compound; space group; case; method; remark; result; experiment
CoCu2Au3In6; P2/m; -; r2SCAN; doubtful: it includes the strain energy of another functional's geometry; ΔH_f -0.06 eV atom⁻¹; -
ordered Hf₀.₃₇₅Zr₀.₆₂₅N; P6̄m2, no. 187; P6̄m2 configuration, 12% heteroatomic pairs; r2SCAN; -; "density of states within about 0.4 eV of the Fermi energy 0.247 states/eV per atom; relative energy vs. P3m1 ordering 0.896 meV/atom"; -
Cu2 Ge2 La1; I4/mmm, no. 139; -; PBEsol; -; "a 4.176 Å; c-axis length 10.09 Å; crystal density 7.761 g cm⁻³; mean nearest-neighbour distance 2.594 Å"; a = 4.265, c = 10.17 Å (CeAl2Ga2 type)
B2 Ir3 Pt3 Zr2; P4mm, no. 99; -; MACE-MPA-0 (machine-learned potential); doubtful: it relaxed to a cell whose proportions differ from the given one's by over 8%; "Voigt–Reuss–Hill shear modulus 41.02 GPa; E_VRH 116.0 GPa; elastic tensor component C11 264.6 GPa; elastic tensor component C12 194.7 GPa; elastic tensor component C13 205.6 GPa; elastic tensor component C33 264.6 GPa"; -